Calculations on CsRb2Cl3 (No. 164) with r2SCAN+rVV10 yield a number of 5p electrons per cesium atom in filled states of 6.0, a normalized first moment of the occupied Cs 5p projected density of states about the VBM of -5.84 eV, a number of 4p electrons per rubidium atom in filled states of 6.0, a normalized first moment of the occupied Rb 4p projected density of states about the VBM of -8.15 eV, a number of 3p electrons per chlorine atom in filled states of 5.8 and a normalized first moment of the occupied Cl 3p projected density of states about the VBM of -0.29 eV.
Calculations on PdCu14Ge (No. 38) with r2SCAN meta-GGA yield a number of 4p electrons per germanium atom in filled states of 3.3 and an occupied Ge 4p band center relative to the Fermi level of -4.63 eV.